Calculated properties

| Compound | Space group | System | Method | Theoretical widest gap near the Fermi level [eV] | Theoretical gap between filled and empty levels [eV] |
|---|---|---|---|---|---|
| Ge7Si3 | Cm | neutral Vac_{Ge} (site 1 of 4), 30 atoms/cell | LAK | 0.310 | 0.000 |